First-principles data

DFT (r2SCAN) run on VRu₃ (space group #194) finished: formation energy per atom = -0.1 eV atom⁻¹
GLLB-SC run on MgCd5Se6 (space group P3m1) finished: calculated electronic band gap = 1.8 eV
hybrid DFT (HSE06) run on ZrMo₂B₂ (space group #139) finished: DOS near EF (about ±0.2 eV) = 0.269 states/eV per atom
hybrid DFT (HSE06) run on CdCoS₂ (space group #115) (remark: not the ground state) finished: calculated electronic band gap = 2.1 eV
PET-OMat-S+D3(BJ) (machine-learned potential) run on AlScIn2N4 (space group R-3m) finished: Voigt–Reuss–Hill shear modulus = 112.3 GPa, isotropic Young's modulus in the Voigt–Reuss–Hill (VRH) scheme = 282.0 GPa, elastic stiffness c11 = 352.8 GPa, elastic stiffness c12 = 128.7 GPa, elastic stiffness c13 = 93.76 GPa, elastic stiffness c33 = 396.2 GPa
mBEEF run on Sc₄In₂CN (space group #164) finished: formation energy per atom = -1.0 eV atom⁻¹
hybrid DFT (HSE06) run on CaCu₃B (space group #99) finished: bulk modulus B0 = 96 GPa
hybrid DFT (HSE06) run on BaMgAg (space group P4/nmm) finished: DOS near EF (about ±0.2 eV) = 0.753 states/eV per atom, Voigt–Reuss–Hill shear modulus = 9.07 GPa, isotropic Young's modulus in the Voigt–Reuss–Hill (VRH) scheme = 23.78 GPa, elastic stiffness c11 = 37.23 GPa, elastic stiffness c12 = 14.38 GPa, elastic stiffness c13 = 16.60 GPa
DFT (r2SCAN) run on LiRh2NiC (space group P4/mmm), on the lattice of MgRh2NiC (remark: without LO-TO splitting) finished: highest optical phonon frequency at Γ = 562 cm^-1
DFT (r2SCAN) run on Be2CdZn3Te6 (space group P3m1) finished: static εr = 10
r2SCAN+D3(BJ) run on Cs₂SrOsO₆ (space group #225) finished: static εr = 13
rev-vdW-DF2 run on InGaAlBAs₄ (space group #82) finished: mean atomic volume = 22 Å3/atom
Hartree-Fock run on Ba₂BN₂Br (space group #166), using the Ba₂BN₂Cl cell parameters finished: calculated smallest direct gap = 10.41 eV
MACE-MPA-0 (machine-learned potential) run on Ca₂BiSbO₆ (space group #148) finished: lowest Γ-point phonon frequency excluding acoustic modes (imaginary reported as negative) = 114.0 cm^-1
SG4 run on CdIn2GeSb4 (space group I-42m) finished: elastic stiffness c44 = 25.89 GPa, largest normal-mode wavenumber at the simulation cell's Brillouin-zone center = 212.4 cm^-1, polycrystalline Poisson's ratio ν (Hill average) = 0.311, longitudinal acoustic velocity (polycrystalline average) = 3.534 km s⁻¹, transverse sound velocity vt of the polycrystalline aggregate = 1.851 km s⁻¹, Debye temperature (elastic) = 192.7 K
hybrid DFT (HSE06) run on NaSbSe₃ (space group #12) finished: formation energy per atom = -0.5 eV atom⁻¹